Compound; Case; Functional; r(O-H) [angstrom]; r(O-Si) [angstrom]; O–B bond length to the adsorbate [angstrom]; r(H···O) as hydrogen-bond donor [angstrom]
α-cristobalite SiO2(101) slab with single (Q3) silanols at a coverage of 4.9 nm⁻²; "surface O atom (bonded to H and Si, and to B of the adsorbate; donating an H bond to O; 0.1 Å below the adsorbate-free surface's top heavy atom) beside intact adsorbed BCl3, areal coverage of 0.61 per square nanometer"; r2SCAN+rVV10; 0.99; 1.71; 1.57; 1.94